First-principles data

| Crystal | Symmetry | Theory | Calculated minimum direct energy gap [eV] |
|---|---|---|---|
| ordered In0.5Al0.5P0.75Sb0.25 | Pmm2 | r²SCAN | 0.793 |